Task: estimate the RPBE ΔSCF on r²SCAN+rVV10 geometries result for a C atom (in C4H11NSi; bonded to 2 H, N and C) of reacted SiH3(NEt2) (split into C4H11NSi (on Mo) and 2 × H (on Mo)) on adsorbate-free Mo(110) (surface concentration Γ = 0.89 nm⁻²) (remark: not checked against measurements; other products may be lower).
Answer: core-level C 1s binding-energy shift (relative to C bonded to 2 H, N and C in gaseous SiH3(NEt2), after adding the adsorbate-free surface's work function) -1.04 eV

Task: estimate the r²SCAN+rVV10 on r²SCAN geometries result for an extra Cr atom in amorphous Si3N4 (charge 0, mean over cells' lowest sites) (remark: not checked against measurements; a learned potential made the glass; the guest binds to a flaw of the glass in some cells; the glass settled further in some cells).
Answer: heat of solution relative to bulk Cr 0.32 eV and solution energy referenced to the isolated Cr atom -3.43 eV

Task: estimate the B3LYP-D4/C-PCM result for the first transition state in the aqueous cleavage of the Si-O bond of Si(OH)3-OAs(OH)2 (a cluster model of arsenic-doped oxide) by HO2⁻ (keeping its O-O bond) (3 further explicit waters, etchant at 1 mol/L, associative path; at this point: Si-O forms).
Answer: r(Si–O_leaving) 1.656 Å, modulus of the imaginary frequency ω_i 181 cm^-1, internuclear distance of the nascent Si–O bond 2.292 Å and angle θ between the incipient bond and the bond to the leaving group (LG) 87 °

Task: estimate the r²SCAN result for a substitutional fluorine impurity (F_O) in amorphous InGaZnO4 (parent site O, CN = 3: Ga (1.89 Å), Zn (2.02 Å), In (2.18 Å)) (remark: a learned potential made the glass; not checked against measurements; one site in one model).
Answer: Fermi level, counted upwards from the conduction band minimum, at which the ion takes two electrons and parts into a neutral O vacancy and a distant ion (charge +1) 1.02 eV

Q: What does r²SCAN on HSE06 geometries give for the carbon-yttrium pair (C_O–Y_Zr) in ordered Hf0.5Zr0.5O2 [#7] (polar orthorhombic phase, Hf and Zr in alternate (001) planes, charge +2, spin 1/2, on the O site with 2 Hf and 2 Zr at a mean 2.19 Å, about C1 symmetry, nucleus: O with 1 C at 1.38 Å, 2 Zr at 2.16 to 2.50 Å and 1 Hf at 2.30 Å, 1.38 Å from the atom with the most spin)?
A: The quadrupolar coupling constant χ of oxygen-17 is -6.63 MHz and the spin density integrated over the atom's Voronoi cell is 0.090 electrons.

Task: estimate the r²SCAN result for C2/m β-Ga2O3 with 2.5% Ta substitution on the Ga sublattice (9.5×10²⁰ dopants/cm³) (neutral dopant in a periodic supercell, site coordinated by 6 O, undoped r2SCAN lattice parameters, C_s site symmetry, without SOC) (remark: the same calculation in HSE06 missed its lab check).
Answer: ε_F − ε_v 4.064 eV, optical band gap widening 1.105 eV, optical m* for n-type carriers 0.438 m0 and Drude plasma frequency 1.73 eV

Task: estimate the r²SCAN result for hexagonal WC [#187] (structure type WC, [2-1-10] tensile test with a constant 2 GPa equal triaxial tensile prestress, otherwise relaxed, stress and strain zeroed after prestressing).
Answer: interatomic distance of the most elongated W-C neighbor pair at 27.5% strain in tension 2.412 Å and interatomic distance of the most elongated W-C neighbor pair at 30% strain in tension 2.427 Å

Task: estimate the r²SCAN on r²SCAN+rVV10 geometries result for the reaction Si-H + NH3 → Si-NH2 + H2 of one molecule with one Si-H bond in hydrogenated amorphous silicon, with 10% H (modelled as H12Si108) (at one 1.5 Å bond picked as typical, with the attacked Si bonded to H at 1.50, Si at 2.30, Si at 2.32 and Si at 2.32 Å, and the leaving H to 1 Si) (remark: the same calculation in r2SCAN+rVV10 missed its lab check on reaction energies; a learned potential made the glass; some cells of the glass have a lower form).
Answer: net reaction energy (zero at infinitely separated molecule and glass, byproduct evolved as free gas, exothermic negative) -0.13 eV